Calculated properties

[r2SCAN and r2SCAN+rVV10] hexagonal WMoTe3Se (space group P-6m2): maximum polar LO phonon wavenumber = 296 cm⁻¹
[r2SCAN+rVV10 and HSE06] monoclinic KGdGeS4 (space group P21): maximum polar LO phonon wavenumber = 447 cm⁻¹
[r2SCAN and r2SCAN+rVV10] rhombohedral NaLaSe2 (space group R-3m): maximum polar LO phonon wavenumber = 218 cm⁻¹
[r2SCAN+U and HSE06] triclinic TiV7O12 (space group P1): maximum polar LO phonon wavenumber = 728 cm⁻¹
[r2SCAN and r2SCAN+rVV10] vacancy-ordered double perovskite cesium hexabromotellurate: maximum polar LO phonon wavenumber = 220 cm⁻¹
[r2SCAN] cubic Hf3GeO8 (space group P-43m): maximum polar LO phonon wavenumber = 771 cm⁻¹
[r2SCAN] tetragonal CuZn2AlSe4 (space group I-42m): maximum polar LO phonon wavenumber = 370 cm⁻¹
[r2SCAN and r2SCAN+rVV10] triclinic C16H12Ag2N8 (space group P-1): maximum polar LO phonon wavenumber = 3119 cm⁻¹